Computed values

We ran r2SCAN on a Zn atom (bonded to 4 O; 3.97 Å from the defect) at an O vacancy with one H 2.3 Å away (charge +1; as H on metal; the missing O was bonded to 1 In, 1 Ga and 2 Zn; the metals nearest to the vacant site are Ga at 2.0 Å, Zn at 2.2 Å, Zn at 2.4 Å, In at 3.0 Å and Ga at 3.1 Å) in InGaZnO4 in the amorphous phase (remark: not checked against measurements; a learned potential made the glass; without the cell's charged background, about 0.2 eV higher per unit of positive charge; with the core hole its sign may differ) and found that its initial-state contribution to the Zn 1s binding energy shift from the average over Zn atoms in the defect-free film is -0.23 eV and its initial-state contribution to the Zn 1s binding energy shift, referenced to the same atom with no defect present is 0.27 eV.
When the amorphous phase of Mo54Si36N10 (melt-quench model) is calculated with r2SCAN on PBEsol geometries (remark: a learned potential made the glass), the approximate Mo share of the PDOS at EF is 94 %, the approximate Si share of the PDOS at EF is 4 % and the approximate N share of the PDOS at EF is 2 %.
We ran r2SCAN on PBEsol geometries on the amorphous phase of Ta72Ti18N10 (melt-quench model) (remark: a learned potential made the glass) and found that its approximate Ta share of the PDOS at EF is 78 %, its approximate Ti share of the PDOS at EF is 22 % and its approximate N share of the PDOS at EF is 1 %.
We ran LC-ωPBE-D3(BJ)/SMD//B3LYP-D4 with no outer waters on the aqueous conversion of [Ta(C2H4O2)(OH)4]⁻ (distorted octahedral, singlet, ligand bound by 2 alcohol O) to [Ta(C2H5O2)(OH)5]⁻ (octahedral, singlet, ligand bound by 1 alcohol O, protonated at alcohol O) (balanced by liquid water; ligand, in any protonation state: ethylene glycol) (remark: not checked against measurements) and found that its change in standard Gibbs free energy at 25 °C is 17.6 kJ/mol.
We ran harmonic transition-state theory on r2SCAN+rVV10//rev-vdW-DF2 on the transfer of one hydrogen atom from CH3OH* to the surface, leaving CH2OH*, on Rh(111) initially covered with 1.9 Cp rings/nm² (supercell area of 1.57 nm²) (remark: the same calculation in rev-vdW-DF2 missed its lab check on clean surfaces' barriers; the slab's lower magnetic state isn't used) and found that its decadic logarithm of the forward rate coefficient in s⁻¹ at 200 °C is 6.9, its decadic logarithm of the forward rate coefficient in s⁻¹ at 300 °C is 7.7, its decadic logarithm of the forward rate coefficient in s⁻¹ at 400 °C is 8.4 and its 300 °C reverse rate constant per site at unit coverages, log10(k/s⁻¹) is 6.3.
We ran r2SCAN on Sc on Hf's site next to interstitial Cu in monoclinic HfO2 (space group P21/c) (net spin 0 μB at charge +2 and 1 μB at charge +1) (remark: such energies were too low in their lab check) and found that its vertical optical emission energy, conduction band to defect, charge +2 before capture is 3.05 eV.
When the tellurium-oxygen pair (Te(Si)–O(i)) in diamond cubic Si (total magnetization (μB): 0 for q = +2, 1 for q = +1) is calculated with DD-r2SCAN (remark: such values missed their lab check), the reorganisation energy λ for q = +2, starting at the q = +1 equilibrium geometry is 0.04 eV, the Huang-Rhys parameter for charge state +2, from the relaxed geometry of charge state +1 is 1.7, the effective phonon energy at charge +2, +2/+1 configuration coordinate is 24 meV, the reorganisation energy λ for q = +1, starting at the q = +2 equilibrium geometry is 0.04 eV, the Huang-Rhys parameter for charge state +1, from the relaxed geometry of charge state +2 is 1.7 and the effective phonon energy at charge +1, +2/+1 configuration coordinate is 22 meV.
When an ordered monolayer of the amine C8H19N (R-NH2 → RNH2*, R = octyl) on bare Au(111) (3.92 molecules per nm², 2 per cell) is calculated with optB88-vdW on rev-vdW-DF2 geometries (remark: not checked against measurements; noisy by about 0.05 eV; without the herringbone reconstruction), the work function of the bare surface is 5.51 eV.
We ran r2SCAN on an O atom (bonded to 4 Zn; 3.12 Å from the defect) at interstitial H (charge -1; as a hydroxyl; nearest metals Zn at 2.5 Å, Zn at 2.7 Å, Zn at 2.8 Å, Zn at 2.8 Å and Ga at 3.0 Å) in amorphous In-Ga-Zn oxide (In:Ga:Zn = 1:1:4) (remark: not checked against measurements; a learned potential made the glass; metals trap two of the electrons, and in HSE06 such forms are almost never as stable as charge +1; without the cell's charged background, about 0.2 eV higher per unit of positive charge; with the core hole its sign may differ) and found that its initial-state contribution to the O 1s binding energy shift from the average over O atoms in the defect-free film is 0.19 eV and its initial-state contribution to the O 1s binding energy shift, referenced to the same atom with no defect present is -0.02 eV.
When the band of the O-H stretch of weakly hydrogen-bonded OH bonded to Hf and Si (one mode per cell) at the reacting site after the step O-H* + O-Hf(OMe)3* → (O)2Hf(OMe)2* + MeOH (earlier: Hf(OMe)4 monomer binds at O-H and loses OMe as MeOH) on amorphous SiO2 slab bearing 4.1 OH per square nanometer of surface (1.5 nm² surface cell) is calculated with rev-vdW-DF2 (remark: such values missed their lab check in r2SCAN+rVV10; one small patch, and a learned potential made the glass; the product may have lower forms), the vibrational frequency in the harmonic approximation is 3589 cm⁻¹.
We ran harmonic transition-state theory on optB88-vdW//rev-vdW-DF2 on the reaction ZrCp2Cl2* + SiCl3* → ZrCp2Cl* + SiCl4* on Si-terminated ZrSi2(021) (axes c < a < b) (remark: the same calculation in rev-vdW-DF2 missed its lab check on barriers) and found that its base-10 logarithm of the per-site forward rate constant in s⁻¹ at 200 °C and unit coverages is -0.8, its base-10 logarithm of the per-site forward rate constant in s⁻¹ at 300 °C and unit coverages is 1.4 and its base-10 logarithm of the per-site forward rate constant in s⁻¹ at 400 °C and unit coverages is 2.9.
We ran r2SCAN+rVV10 on interstitial As in h-BN (space group P63/mmc) and found that its net atomic charge of As from Bader analysis, defect charge state -3 is -0.76 e.
We ran ωB97M-V/SMD//B3LYP-D4 on Si–N bond cleavage by aqueous OH⁻ in the silicon nitride cluster model SiF3-NHSiH3 (1 M etchant, no further explicit water, associative path) (remark: this method missed its lab check; with so few waters the separated reactants lie too high, so the etchant seems too reactive) and found that its free energy of the pre-reaction complex with respect to the isolated reactants at 25 °C is -44.6 kJ/mol, its ΔG at 25 °C from the separated reactants to the first transition state (Si–O bond formation with hydrogen transfer) is 7.8 kJ/mol, its Gibbs free energy of the intermediate (adduct) relative to the separated reactants at 25 °C is -130.9 kJ/mol, its ΔG(TS2, Si–N cleavage + H transfer) vs. separated reactants at 25 °C is -13.2 kJ/mol and its Gibbs energy ΔG of the post-reactive complex relative to the reactants at infinite separation (25 °C) is -103.7 kJ/mol.
We ran RPBE//rev-vdW-DF2 on the reaction Mo(CH2CHCH2)Cp(CO)2* → Mo(cyclo[CCHCHCHCH])(CH2CHCH2)(CO)2* + H* on Mo(111) and found that its forward activation barrier from the adsorbed reactant is 0.70 eV and its transition-state energy relative to the gas-phase reactant is -1.35 eV.
We ran r2SCAN+rVV10 on polar orthorhombic (Pca21) ZrO2 with Nd on 6.25% of the cation sites and compensating vacancies on 1.56% of the O sites ((001) film at +2% biaxial strain, one quasi-random Zr30Nd2O63 cell, uniform polarization reversal through the tetragonal structure) (remark: this method missed its lab check; the tetragonal structure is distorted; real films switch at far lower fields) and found that its intrinsic coercive field from max. dE/dP along the path, forward switching is 19.1 MV/cm and its intrinsic coercive field from max. dE/dP along the path, backward switching is 9.9 MV/cm.
We ran r2SCAN ΔSCF on r2SCAN+rVV10 geometries on a C atom (bonded to H and 2 C; one of 3 alike) of intact adsorbed pyridine on clean InP(110) surface (adsorption density 0.68 nm⁻²) (remark: not checked against measurements; less sure, as electrons probably drifted into a level that the hole pulls down) and found that its shift in C 1s binding energy relative to C with H and 2 C neighbours in gas-phase pyridine, averaged over 3 such atoms is -0.43 eV and its final-state (screening) part of the C 1s shift (relative to C bonded to H and 2 C in gaseous pyridine, a mean over 3 such atoms) is -1.67 eV.